Calculated properties

With ωB97M-V/SMD//B3LYP-D4, we obtain for the second intermediate in the aqueous cleavage of the Si-F bond of Si(SiH3)3-F (a cluster model of silicon after a halogen's etch) by water (2 further explicit waters, in pure water, associative path; at this point: adduct) a bond order (Wiberg) of the Si–F linkage to the departing fragment of 0.33, a charge of the central Si in Knizia's intrinsic atomic orbital scheme of 0.73 e, an IAO charge on the leaving F of -0.65 e and a Wiberg bond index (WBI) for the new Si-O bond of 0.62.
With ωB97M-V/SMD//B3LYP-D4, we obtain for the second transition state in the aqueous cleavage of the Si-F bond of Si(OH)3-F by water (2 further explicit waters, in pure water, associative path; at this point: 2 H transfers) a bond order (Wiberg) of the Si–F linkage to the departing fragment of 0.48, a charge of the central Si in Knizia's intrinsic atomic orbital scheme of 1.92 e and an IAO charge on the leaving F of -0.66 e.